Computed values

[r2SCAN] interstitial H at the (110) twin boundary in monoclinic HfO2, most stable interstitial site, charge +1, one solute atom per 1.15 nm² (remark: not checked against measurements; no finite-size charge correction): segregation energy from an interstitial site in bulk HfO2 (negative if bound) = -0.25 eV